## rhombohedral Sc1 Te2 Tl1 [R-3m, #166]
r²SCAN+rVV10 results
formation energy: -1.08 eV per atom